Computed values

Crystal  Symmetry  Theory  Result
Cs2Bi2US6  C2/m  r²SCAN+rVV10  effective mass of holes in the a direction 9.0 m_0
ordered Zr0.5Ti0.5IrAs  Pm  r²SCAN  mh at 7° to [100] 0.60 m_0; m*h,b 0.66 m_0; mh* (7° from c*) 0.68 m_0
(AsCl4)(AsF6)  P4/n  r²SCAN+rVV10  in-plane (ab) hole effective mass 6.0 m_0; hole effective mass along c 12 m_0
Fe2F5·2H2O  C2/c  r²SCAN+U  mh* (22° from c*) 18 m_0